With r²SCAN, we obtain for neutral antisite astatine on the cadmium sublattice in a sheet of CdAt$_2$ (periodic cell with 36 atoms) an electron affinity of 4.81 eV. Calculations on a (110)-oriented film of MgY$_2$Sc (ca. 7 Å thick, outermost magnesium exchanged for silver) with mBEEF yield a density of states within about 0.2 eV of the Fermi level of 1.456 states/eV per atom. With PBEsol, we obtain for strontium-site sodium in SrIrRh$_2$Ga$_4$ in R$\bar{3}$m, no. 166 (substitution level 1/4) a substitution energy of 1.46 eV. With r²SCAN, we obtain for AgAuAl in Fmm2, no. 42 a density of states within about 0.4 eV of the Fermi level of 0.226 states/eV per atom and an energy of mixing from Au2Al and Ag2Al in the I4/mmm structure of -28.05 meV/atom. With MACE-MPA-0 (machine-learned potential), we obtain for a (001)-oriented cadmium monoxide surface in Pm$\bar{3}$n, no. 223 (11.4 Å thick film) a surface energy of 0.73 J/m2. Experimentally, CdO (Fm-3m) has a mean surface energy of 0.5 J/m² (rough surface enthalpy from heat of dissolution of powder, heat of solution calorimetry). Calculations on the (100) surface of ZrNbGa in I4/mmm (3.8 Å film) with r²SCAN yield a work function of 3.73 eV. With r²SCAN, we obtain for a (010)-oriented La$_3$Al$_3$Si surface in Imm2, no. 44 (11.0 Å thick film) a mean distance to the nearest neighbour of 2.800 Å, a distance between the film's outermost nuclei of 9.011 Å and a shortest distance between two atoms of 2.471 Å. With rev-vdW-DF2, we obtain for La$_2$PtAl$_3$ in R$\bar{3}$m, no. 166 a density of states within about 0.4 eV of the Fermi level of 0.602 states/eV per atom. Calculations on a (010)-oriented Si$_2$CGe surface in Cm, no. 8 (10.0 Å thick film) with vdW-DF3-opt2 yield an electron affinity of 4.40 eV. With r2SCAN+D3(BJ), we obtain for Bi substituting for Ca in Ca3N2 in R-3c (1 in 18) a net spin moment of the cell of 1 μB and a largest spin moment on one atom of 0.131 μB. With r²SCAN, we obtain for Nb3Mo2CrC5N in Cm (remark: not the ground state; doubtful: it includes the strain energy of another functional's geometry) a formation energy of -0.21 eV/atom. With r²SCAN, we obtain for La substituting for Ra in RaSrHfSnO6 in F-43m (1 in 4) (remark: doubtful: the cell's symmetry or starting geometry may have kept it from a lower structure) a substitution energy of 0.95 eV.